Within DFT (PBEsol), As1 P3 Ta3 V1 (space group Pmm2, #25) is found to have a calculated density of 10.39 g/cm^3, a decomposition energy (negative if stable) of 15 meV/atom and a Fermi-level density of states of 0.06 per eV per atom. Ca1 Ge2 O5 (space group Pbcn, #60) was studied in r2SCAN meta-GGA, where its calculated density equals 5.01 g/cm^3, its decomposition energy (negative if stable) equals 90 meV/atom and its atomization energy per atom equals 5.20 eV atom⁻¹. Experimentally, Ca1 Ge2 O5 (phase not stated) has a density of 4.86 g/cm³.